With LAK with a full core hole on r2SCAN geometries, we obtain for an O atom (neighbours Ga at 1.82 Å (which has 4 O), Zn at 1.89 Å (3 O), In at 2.17 Å (6 O)) in a-InGaZnO4 (quenched sample no. 3, free of defects, convolved with a 1 eV broadening function, energies calibrated on the observed peak of ZnO) (remark: not checked against measurements; a learned potential made the glass) an O K-edge σ_abs at peak 1 of 3 of 1.11 Mb, an O K-edge XAS peak cross-section (peak 2 of 3) of 0.88 Mb and an oxygen K-edge X-ray absorption cross section at peak 3 of 3 of 0.44 Mb.